a shorted capacitor of polar (Pca21) Hf0.5Zr0.5O2 (001) between Ti-ended TiN(111) electrodes (8 cation planes thick, ordered alloy, rock-salt TiN strained to fit the film, abrupt single-domain model, polarization counted from cubic fluorite, polarized from bottom to top, with one O vacancy between cation planes 1 and 2 from the bottom, on a site that is threefold in the bulk, one per 79 Å², neutral cell) was studied in LDA on r2SCAN+rVV10 geometries (remark: not checked against measurements; the film became distorted at an interface), where its vacancy creation energy referred to O2 at 0 K, with no correction equals 6.40 eV.